Substitutional Os on the In site (Os_In) in bixbyite In₂O₃ (Ia-3) (charge +1, spin 1, on the In site with 6 O at a mean 2.18 Å, about Ci symmetry, nucleus: In with 6 O at 2.13 to 2.24 Å, 3.36 Å from the atom with the most spin, mean of 2 alike) was studied in PBEsol on HSE06 geometries, where its quadrupolar coupling constant C_Q of ¹¹⁵In equals 136 MHz and its atomic spin population (Voronoi partitioning) equals -0.003 electrons. An O atom (bonded to 4 Zn; 3.27 Å from the defect) at interstitial H (charge -1; as a hydroxyl; nearest metals Zn at 2.4 Å, Zn at 2.5 Å, Zn at 2.5 Å, Zn at 2.5 Å and In at 3.1 Å) in amorphous In-Zn oxide (In:Zn = 1:2) was studied in DFT-r2SCAN (remark: such values missed their lab check; a learned potential made the glass; it may ionize in a larger cell; metals trap two of the electrons, and in HSE06 such forms are almost never as stable as charge +1; includes a lasting rearrangement of the glass), where its ¹⁷O NMR quadrupolar coupling parameter C_Q equals -2.11 MHz and its EFG tensor asymmetry equals 0.41. Within HSE06 on r2SCAN geometries, an O atom (bonded to 3 Ga; 2.55 Å from the defect) at an O vacancy holding one H (charge +1; as H on metal; the missing O was bonded to 1 In and 2 Ga; nearest metals Ga at 1.7 Å, In at 2.2 Å, Ga at 2.8 Å, Ga at 3.0 Å and Ga at 3.3 Å) in amorphous ternary oxide containing indium and gallium in a mole ratio of 1 to 5 (remark: such values missed their lab check; a learned potential made the glass; includes a lasting rearrangement of the glass) is found to have a ¹⁷O NMR quadrupolar coupling parameter C_Q of 4.72 MHz. Within r2SCAN ΔSCF on HSE06 geometries, an N atom (bonded to 4 Ga at 1.88 to 1.99 Å; 2.7 Å from the defect's centre; 4.3 Å into the GaN from the interface at the Ga face (0001) of GaN) at interstitial H (charge +1; 2.4 Å into the GaN from the interface at the Ga face (0001) of GaN) in a stack of commensurately strained Al₀.₂₅Ga₀.₇₅N on (0001) GaN (remark: atoms' shifts narrowly missed their lab check; one small model of the interface; the alloy is an ordered stand-in) is found to have a ΔE_B(N 1s) relative to the same atom in the defect-free system of 0.55 eV. Within rev-vdW-DF2, the band of the O-H stretch of weakly hydrogen-bonded OH bonded to two Hf (the higher in wavenumber of 2 such; 2 modes per cell) at the reacting site before the step O-H* + O-HfCl3* → (O)2HfCl2* + HCl (earlier: HfCl4 binds at O-H and loses Cl as HCl) on amorphous HfO₂ surface model (OH coverage = 6.7 nm⁻²) (slab model with a cell area of 1.2 nm²) (remark: not checked against measurements; one small patch, and a learned potential made the glass) is found to have an IR intensity per cell with the field normal to the surface of 49 km/mol. Within r2SCAN ΔSCF on r2SCAN+rVV10 geometries, an O atom (in a molecule with no bond to the surface; bonded to C; one of 6 alike) of intact adsorbed dicobalt hexacarbonyl tert-butylacetylene on OH-terminated α-cristobalite SiO₂(101) bearing 4.9 single Si–OH groups per square nanometer (adsorbed at a surface density of 0.61 × 10¹⁴ per cm²) (remark: its lab check passed, but had no case like this) is found to have an O 1s core ionization energy (relative to the vacuum level of the surface with no adsorbate, calibrated using one experimental peak) of 539.13 eV, an O 1s chemical shift referenced to the substrate's own O 1s line of 1.16 eV, an initial-state part of BE(O 1s) − BE(substrate O 1s) of 1.85 eV and a final-state contribution to the O 1s core-level shift relative to the substrate peak of -0.69 eV. Within HSE06 on r2SCAN geometries, boron interstitial at the C-core Lomer edge dislocation in cubic SiC (F-43m) (Burgers vector 1/2⟨110⟩, line along ⟨110⟩, glide plane (001), core structure: 5/7 ring, one defect per 12.3 Å of line) (remark: the same calculation in r2SCAN missed its lab check in Si; the crystal between the cell's cores is strongly sheared) is found to have an E_b to the dislocation (E_b > 0 attractive), E_F − E_VBM = 0.34 eV of 1.46 eV and an E_b to the dislocation (E_b > 0 attractive), E_F − E_VBM = 2.18 eV of 3.75 eV. A Zn atom (bonded to 4 O; 2.42 Å from the defect) at two interstitial H from a split H2 (charge 0; as one H on metal and a hydroxyl; the metals nearest to either H are Zn at 1.6 Å, Zn at 2.4 Å, In at 2.5 Å, Zn at 2.6 Å and In at 2.7 Å) in amorphous ternary oxide containing indium and zinc in a mole ratio of 2 to 1 was studied in DFT-r2SCAN (remark: not checked against measurements; a learned potential made the glass; with the core hole its sign may differ), where its initial-state zinc 1s core-electron binding energy minus its mean value in the film without defects equals 0.28 eV and its initial-state chemical shift of the Zn 1s XPS binding energy from the same atom's defect-free value equals 0.02 eV. Within PBE0-D3(BJ)//ωB97X-D3(BJ), the bimolecular gas-phase exchange ZrHCl₃ + BH₃ → ZrH₂Cl₂ + BH₂Cl (remark: not checked against measurements) is found to have a ΔH of reaction at 298 K of 110.4 kJ mol⁻¹. the protonolysis reaction GaH(CH₃)₂(g) + H₂(g) → GaH₂(CH₃)(g) + CH₄(g) was studied in ωB97X-D3(BJ), where its r_Ga–H (new bond in product 1) equals 1.57 angstrom, its MBO of the newly formed Ga–H bond in product 1 equals 0.95, its Hirshfeld partial charge on the Ga atom of the first product equals 0.43 e, its d(H–C) of the new bond in the second product equals 1.10 angstrom and its Mayer bond order between the newly bonded H and C atoms in the second product equals 1.00. A N-on-B antisite adjacent to a B-on-N antisite (N_B–B_N) in h-BN (P6₃/mmc) (at the measured lattice, charge -1, spin 1/2, about C1 symmetry, nucleus: B with 3 N at 1.46 to 1.49 Å, 4.88 Å from the atom with the most spin) was studied in DFT-HSE06 (remark: this charge is never the stable one; in a test radical the isotropic part was over 25% off the all-electron value), where its principal ¹¹B hyperfine coupling constant of smallest magnitude equals 0.78 MHz, its middle ¹¹B hyperfine tensor eigenvalue (ordered by magnitude) equals 1.48 MHz, its largest-magnitude principal value of the ¹¹B hyperfine tensor equals 7.53 MHz and its core contribution to A_iso(¹¹B) equals -3.46 MHz. Substitutional Cr on the Hf site (Cr_Hf) in ZrHfO₄ (Pc) (overall spin moment 1 μB when the defect charge is +1, 2 μB when it is 0) was studied in HISS (remark: such values missed their lab check), where its vertical emission energy for radiative electron capture at charge state +1 equals 3.87 eV and its E_opt (vertical), electron photoionization to the conduction band from charge 0 equals 6.49 eV.